1. MoCl3/MoSi2(110) (tetragonal phase, Mo/Si-terminated): rev-vdW-DF2 d(Mo_ads–Si_surf), shortest 2.40 Å, shortest molybdenum-molybdenum bond from adsorbate to surface 3.07 Å, d(Cl_ads–Mo_surf), shortest 2.54 Å, longest intra-adsorbate Mo-Cl bond length 2.59 Å
2. MoOCl adsorbed on Si-terminated Mo3Si(110): rev-vdW-DF2 d(Mo_ads–Si_surf), shortest 2.47 Å, shortest molybdenum-molybdenum bond from adsorbate to surface 2.69 Å, d(O_ads–Si_surf), shortest 1.74 Å, d(O_ads–Mo_surf), shortest 2.24 Å, adsorbate Mo–Cl bond length 2.29 Å, adsorbate Mo–O bond length 2.00 Å